Computed values

With r2SCAN+rVV10, we obtain for a substitutional Pb impurity at the Ga site (Pb(Ga)) in InGaP2 (Pmn21, No. 31) (under -2.25% of biaxial strain in the (001) plane, 1 in 8) a calculated widest band gap in the vicinity of the Fermi level of 0.664 eV and a calculated HOMO-LUMO gap of 0.000 eV. In experiments on undoped In0.5Ga0.5P (alloy), the band gap is 1.99 eV (13 K, direct).
Calculations on a (001)-oriented Au2Ni3Sn2 surface (C2/m, No. 12) (5.0 Å film) with MACE-MPA-0 (machine-learned potential) yield a specific surface energy of 0.84 J m⁻².
With DFT (r2SCAN), we obtain for Cs5RbCl6 (P-3m1, No. 164) (remark: doubtful) a hole effective mass (harmonic mean over directions) of 6.346 m_e.
With DFT-LDA, we obtain for BaCaZnN2 (Cmcm) an atomic volume of 18.3 Å3/atom.
With DFT (PBEsol), we obtain for neutral interstitial H (H(i)) in body-centered cubic Ag3PO4 (32-atom cell, from the pure elements) a ΔEf of 0.65 eV.
Calculations on a (100)-oriented HfO2 surface (Pca21, No. 29) (7.9 Å film) with DFT (PBE) yield an average nearest-neighbour interatomic distance of 2.009 Å, a distance between the top and bottom atomic planes of the slab of 7.402 Å and a shortest interatomic contact of 1.975 Å.
With r2SCAN+D3(BJ), we obtain for a sheet of Sn2GeSe6 a VBM depth below vacuum of 6.12 eV.
Calculations on a (10-11)-oriented PtTe surface (R-3m, No. 166) (13.5 Å film) with DFT (PBEsol) yield a specific surface energy of 0.92 J m⁻².
Calculations on Ti2CSi (P21/m) with DFT (PBE) yield an average DOS within approximately ±0.2 eV of the Fermi level of 0.521 states/eV per atom.
With DFT (PBE), we obtain for InGaNAs (P3m1, No. 156) (remark: doubtful) an average Fermi velocity of 3.487 10⁵ m/s.
Calculations on a neutral O monovacancy (V(O)) (site 3 of 5) in In2GeSiO7 (Cm, No. 8) (33-atom cell) with HSE06@PBE yield a calculated widest band gap in the vicinity of the Fermi level of 3.697 eV and a calculated HOMO-LUMO gap of 3.697 eV.
Calculations on a (11-20)-oriented Pb2CGe surface (R3m, No. 160) (4.0 Å film) with PET-OMat-S (machine-learned potential) yield a specific surface energy of 0.38 J m⁻².
With WC, we obtain for a neutral Cu-on-Al antisite (Cu(Al)) in Ti2CuAl (Pmmm, No. 47) (32-atom cell, from the pure elements) (remark: doubtful: it includes the strain energy of another functional's geometry) a ΔEf of 0.84 eV.
With DFT (PBEsol), we obtain for the (11-20) surface of Al5P2As3 (R3m) (4.0 Å film) an electron affinity (EA) of 3.83 eV.
With PBE+D3(BJ), we obtain for Ga4Al2As3NP2 (C2, No. 5) (remark: doubtful: it includes the strain energy of another functional's geometry) an alloy formation enthalpy from the I-4m2 parent compounds Ga2AlAs2P and Ga2AlN2P of 48.61 meV/atom.
Calculations on C3Si (R3m) with Tersoff (force field) yield an atomic volume of 8.9 Å3/atom.
Calculations on a substitutional Pb impurity at the Al site (Pb(Al)) in AlBN2 (P-4m2, No. 115) (1 in 8) with DFT (PBEsol) yield a substitution energy E_sub of 8.46 eV.
Calculations on a 2D sheet of BiSbSeTe2 (C2/m, No. 12) (2 layers) with r2SCAN+rVV10 yield an electron affinity (EA) of 4.44 eV.
With MACE-MPA-0 (machine-learned potential), we obtain for Hf3Rh3SiGe2 (P-6, No. 174) an E_form of -0.94 eV atom⁻¹.
With DFT (PBEsol), we obtain for a (010)-oriented GaAlAs2 surface (Cm, No. 8) (10.1 Å film) an average nearest-neighbour interatomic distance of 2.447 Å, a distance between the top and bottom atomic planes of the slab of 8.533 Å and a shortest interatomic contact of 2.425 Å.
With DFT (PBE), we obtain for a neutral H interstitial in Li7Mg (P-6m2) (48-atom cell) an average DOS within approximately ±0.4 eV of the Fermi level of 0.433 states/eV per atom.
With rVV10, we obtain for a substitutional Sb impurity at the Ge site (Sb(Ge)) in SnGe (P-3m1, No. 164) (1 in 18) (remark: doubtful: it includes the strain energy of another functional's geometry) a substitution energy E_sub of 0.17 eV.
With DFT (PBE), we obtain for a (100)-oriented Nb2Mo3 surface (C2/m, No. 12) (13.1 Å film) a specific surface energy of 2.87 J m⁻².
Calculations on a substitutional Sn impurity at the Al site (Sn(Al)) (site 4 of 4) in Al4TeSe2S (P3m1, No. 156) (under +0.75% of biaxial strain in the (0001) plane (on the ordered crystal's own axes), 6.25% Sn) with DFT-LDA (remark: doubtful) yield a total spin moment ms of the cell of 0.000 μ_B and a maximum spin magnetic moment on a single atom of 0.000 μ_B.